First-principles data

cubic Fe13Sn3 (Pm-3m) was studied in r2SCAN meta-GGA, where its bulk modulus K equals 143 GPa. Within HSE06 hybrid DFT, Li2CuPS4 (I-4) is found to have a computed lowest direct bandgap of 3.34 eV. Within r2SCAN meta-GGA, cubic AcMnO3 (Pm-3m) is found to have a bulk modulus K of 187 GPa. triclinic As2O10Zn5 (P-1) (no spin) was studied in r2SCAN+U, where its enthalpy of formation equals -1.60 eV per atom. Within r2SCAN meta-GGA, a (101) slab of tetragonal LaPdSb2 (P4/nmm) is found to have an electron work function of 4.42 eV. tetragonal Sr2GaTaO6 (strontium gallium tantalate) (I4/m) was studied in HSE06 with spin-orbit coupling where it matters, at 300 K, where its density of states effective mass for electrons mde with the HSE06 hybrid functional equals 1.60 m₀. Within r2SCAN meta-GGA, monoclinic PrS3Si (P21/c) is found to have a crystal density of 3.84 g/cm³ and a ΔE vs. competing phases of 12 meV/atom. Within r2SCAN+rVV10, orthorhombic BCoMo (Pnma) is found to have a magnetic moment per atom of 0.00 μ_B/atom. Within r2SCAN+rVV10, orthorhombic ClO3SbTe (Pnma) is found to have a magnetic moment per atom of 0.00 μ_B/atom. orthorhombic As3KSi3 (Pbam) was studied in r2SCAN meta-GGA, where its crystal density equals 3.23 g/cm³, its ΔE vs. competing phases equals -53 meV/atom and its cohesive energy equals 3.69 eV per atom. Ga7Ta8TcF48 (P1) was studied in r2SCAN meta-GGA, where its enthalpy of formation equals -3.01 eV per atom. Within GGA-PBEsol, a (100) slab of orthorhombic AlC4Sc3 (Immm) is found to have an electron work function of 3.72 eV. A (10-10) slab of trigonal CN2V6 (P-31m) was studied in r2SCAN meta-GGA, where its surface energy equals 3.13 J/m². Within r2SCAN+U, monoclinic HfO9V3 (P21/c) is found to have a bulk modulus K of 62 GPa. cubic GeSc4Se3 (Pm-3m) was studied in HSE06 with spin-orbit coupling, where its Eg(HSE06) − Eg(HSE06+SOC) equals 0.00 eV. Within r2SCAN meta-GGA, Y3Fe2Ge7 (Cmmm) is found to have an enthalpy of formation of -0.48 eV per atom. triclinic Bi3LaNi4O12 (P1) was studied in r2SCAN+U+rVV10, where its crystal density equals 8.50 g/cm³ and its ΔE vs. competing phases equals 29 meV/atom. monoclinic CuTe4V2 (Pm) was studied in r2SCAN meta-GGA, where its crystal density equals 6.40 g/cm³, its ΔE vs. competing phases equals 40 meV/atom, its cohesive energy equals 3.62 eV per atom and its density of states at the Fermi energy equals 0.44 per eV per atom. Within r2SCAN meta-GGA, tetragonal BaIn2La2O7 (P42/mnm) is found to have a magnetic moment per atom of 0.00 μ_B/atom. A (001) slab of orthorhombic Mn3Ni5 (Cmmm) was studied in r2SCAN meta-GGA, where its surface energy equals 2.35 J/m². Within r2SCAN+rVV10, Ba2In5As5 (Pnma) is found to have a computed lowest direct bandgap of 0.39 eV. Within r2SCAN meta-GGA, CoRu6In (P4/mmm) is found to have an elongation of the equilibrium crystal shape of 1, an equilibrium crystal shape (ECS) flatness of 1.136, a surface energy weighted by Wulff facet area fractions of 2.01 J/m², a nanoparticle formation energy (size 5 nm) of 0.464 eV per atom and an ECS sphericity of 0.92. HgZrS2 (P-1) was studied in vdW-DF3-opt2, where its enthalpy of formation equals -1.21 eV per atom. TlBSe3 (Cc) was studied in r2SCAN meta-GGA, where its computed lowest direct bandgap equals 1.67 eV.